When WTaSi4C6 (space group P3m1) is calculated with SevenNet-0 (machine-learned potential), the C44 is 65.27 GPa, the VRH Poisson's ratio is 0.329, the longitudinal acoustic velocity (polycrystalline average) is 6.893 km s⁻¹, the polycrystalline transverse sound velocity is 3.480 km s⁻¹ and the elastic-constant Debye temperature TD is 515.9 K.
We ran r²SCAN on URh2Ga2 (space group Fmmm) (remark: doubtful) and found that its modulus of rigidity (Hill average) is 48.93 GPa, its Young's modulus (Voigt–Reuss–Hill average) is 130.4 GPa, its highest Γ-point phonon frequency of the simulation cell is 271.0 cm-1, its VRH Poisson's ratio is 0.332, its longitudinal acoustic velocity (polycrystalline average) is 4.231 km s⁻¹ and its polycrystalline transverse sound velocity is 2.122 km s⁻¹.
We ran r²SCAN on InCrFCl2 (space group P4/mmm) (magnetic ordering: UUD) and found that its maximum local spin moment is 3.089 μB and its E − E(FM start) is 1.619 meV per Cr atom.
When Cd4Mn6TeS3Se6 (space group Pm) is calculated with MACE-MPA-0 (machine-learned potential), the E_form is -0.50 eV/atom.
When MoCo3Si4 (space group R3) (under biaxial strain of -3% in the (10-10) plane) is calculated with r²SCAN, the near-Fermi-level density of states (DOS, window half-width ≈ 0.2 eV) is 0.714 states/eV per atom and the mean in-plane stress σ∥ (positive = tensile) is -12.55 GPa.
We ran rVV10 on C20H16Cl4Cu4P4 (space group P-1) and found that its average volume per atom is 12.6 Å³ per atom.
When PbGeSi (space group P-3m1) (under biaxial strain of -2.4% in the (0001) plane) is calculated with SCAN, the near-Fermi-level density of states (DOS, window half-width ≈ 0.2 eV) is 0.355 states/eV per atom.
When ZnSiO3 (space group R3c) is calculated with SevenNet-0 (machine-learned potential), the lowest Γ-point phonon frequency excluding acoustic modes (imaginary reported as negative) is 105.0 cm-1.
When Mg2CdHg2Te5 (space group C2221) is calculated with HSE, the energy relative to the C222 ordering is -0.003 meV per atom.
We ran GGA-PBEsol on CrPt6Tl (space group P4/mmm) (remark: doubtful) and found that its E_MAE (easy axis > 0) is -0.017 meV per atom and its Ku is -0.178 MJ/m³.
When ZrTiSi4 (space group P-1) is calculated with PET-OMAD-S (machine-learned potential), the average volume per atom is 15.2 Å³ per atom.
We ran TASK on MgSbSe2I (space group C2/m) and found that its calculated band gap is 2.04 eV.